Simulation summary

Formula	Space group	Case	Method	Computed lowest direct bandgap [eV]
ordered In0.5Ga0.25Al0.25N	P-42m	-	SCAN	0.987
ordered Sn0.2Si0.8C	P3m1	-3.6% (0001) biaxial strain	DFT (r2SCAN)	2.287
Ca3NCl3	Pm-3m	at 0.5 GPa	HSE06@PBE	2.755
N1 Na2 O6 P1	Pm	-	AM05	2.907